Computed values

When thallic bromide (Cccm) is calculated with r2SCAN, the shear modulus G is 5 GPa and the tensile modulus is 12 GPa.

We ran r2SCAN on InZnNi2 (Fm-3m) and found that its density is 9.23 g cm⁻³, its energy relative to competing phases is 84 meV atom⁻¹, its atomisation energy per atom is 3.43 eV atom⁻¹ and its density of states at the Fermi energy is 0.51 per eV per atom.

When a (3 0 1)-oriented surface of TaTi2Sc7N10 (P2/m) is calculated with r2SCAN, the specific surface energy is 1.4 J m-2.

When CaPtTe2Cl2 (P-3m1) is calculated with HSE06, the assured electron DOS mass m_de calculated with the HSE06 hybrid functional is 2.27 m_e and the smallest vertical energy difference, up to 5 eV, between the electron band and the next band near the conduction band edge in HSE06 is 0.54 eV.

When SnBi2AgTlSe2S3 (R3m) is calculated with r²SCAN+rVV10, the shear modulus G is 19 GPa and the tensile modulus is 50 GPa.

We ran r2SCAN on Ni4ZrDy3B16 (I-4m2) and found that its cell volume per atom is 10 Å³/atom.

When the (100) surface of CdTe3 (Im-3m) is calculated with r²SCAN+rVV10, the specific surface energy is 0.4 J m-2.

We ran r²SCAN+rVV10 on In4C6Te5 (P-3m1) and found that its density is 5.43 g cm⁻³, its energy relative to competing phases is 49 meV atom⁻¹, its atomisation energy per atom is 4.83 eV atom⁻¹ and its density of states at the Fermi energy is 0.21 per eV per atom.

We ran r²SCAN+rVV10 on MnCd2RbCsTe4 (Ima2) and found that its largest atom-resolved magnetic moment is 4.36 Bohr magnetons, its volume magnetization μ_0M is 0.00 T and its energy advantage of parallel spin alignment over the best alternative arrangement is -6 meV per magnetic atom.

We ran r2SCAN on Pd5Ba (P6/mmm) and found that its total magnetic moment per atom is 0.0 Bohr magnetons per atom.

We ran r2SCAN on LuHfPbC (P63mc) and found that its phonon-limited resistivity at 300 K along the most conductive direction (r2SCAN) is 11.25 uOhm cm, its ρ_max/ρ_min over crystal directions in r2SCAN is 12.95, its r2SCAN electron-phonon resistivity at 77 K in the Ziman approximation is 2.61 uOhm cm, its phonon-limited (1/ρ)(dρ/dT) at T = 300 K from r2SCAN is 0.386 % per K, its τ_Drude (300 K, r2SCAN) is 19.5 fs and its ħω_p (r²SCAN) is 3.93 eV.

When NbTi2FeO8 (Amm2) is calculated with r²SCAN+U, with PBEsol+U's ε∞, the total (electronic + ionic) dielectric constant is 123.